Calculated properties

PBE run on Zr₃PtSeS₇, ultrathin sheet finished: ionization energy = 6.17 eV